DFT-HSE06 predicts that K3Cu3P2 (space group R-3m) has a computed bandgap energy of 2.08 eV.

DFT-HSE06 predicts that cubic PmB3H12 (space group No. 226) (remark: 4f levels left out) has a computed bandgap energy of 5.80 eV.

DFT-r2SCAN gives rhombohedral Al3Sr2Si (space group No. 166) a computed bandgap energy of 0.00 eV.

DFT-r2SCAN gives hexagonal ZnBaSi (space group No. 187) a computed bandgap energy of 0.00 eV.

r2SCAN+rVV10 gives triclinic C5H22B11NSn (space group No. 2) a computed bandgap energy of 3.67 eV.

DFT-r2SCAN gives Mo2Zn9Al3 (space group P-3m1) a computed bandgap energy of 0.00 eV.

GW (G0W0@r2SCAN) predicts that triclinic VAlO3 (space group No. 2) has a computed bandgap energy of 1.58 eV.

DFT-HSE06 predicts that orthorhombic W4YO12 (space group No. 69) has a computed bandgap energy of 0.00 eV.

DFT-r2SCAN gives tetragonal Al2Ag2Ca (space group No. 129) a computed bandgap energy of 0.00 eV.

DFT-r2SCAN gives tetragonal Ti2Cu2Eu2Ba2O11 (space group No. 123) a computed bandgap energy of 0.00 eV.

DFT-r2SCAN gives BaAg4In4 (space group P42/nmc) a computed bandgap energy of 0.00 eV.

DFT-HSE06 predicts that GaTc3O12 (space group R3c) has a computed bandgap energy of 4.78 eV.

DFT-HSE06 predicts that orthorhombic Rb3OCl (space group No. 62) has a computed bandgap energy of 2.65 eV.

r2SCAN+rVV10 predicts that rhombohedral Sn2EuP2 (space group No. 166) has a computed bandgap energy of 0.00 eV.

DFT-HSE06 predicts that CsCr5Se8 (space group C2/m) has a computed bandgap energy of 0.90 eV.

DFT-HSE06 predicts that orthorhombic ZnBiSr2O5 (space group No. 36) has a computed bandgap energy of 0.00 eV.

r2SCAN+rVV10 predicts that monoclinic NpRb2I2Cl4 (space group No. 12) has a computed bandgap energy of 1.43 eV.

DFT-HSE06 gives cubic Tb2O3 (space group No. 206) (remark: 4f levels left out) a computed bandgap energy of 5.43 eV. Experiment gives Tb2O3 (Ia-3) a band gap of 3.7 eV.

DFT-r2SCAN gives trigonal BiRaAtO6 (space group No. 149) a computed bandgap energy of 2.06 eV.

DFT-HSE06 gives trigonal TcY2Ba3O9 (space group No. 164) a computed bandgap energy of 1.35 eV.

DFT-HSE06 gives FeZr6Cl14 (space group Cmce) a computed bandgap energy of 2.28 eV.

DFT-r2SCAN gives tetragonal ZnPdRhHf (space group No. 119) a computed bandgap energy of 0.00 eV.

DFT-HSE06 gives hexagonal HgRb6Se4 (space group No. 186) a computed bandgap energy of 2.19 eV.

DFT-HSE06 predicts that ZnSnP2O7 (space group P-1) has a computed bandgap energy of 4.47 eV.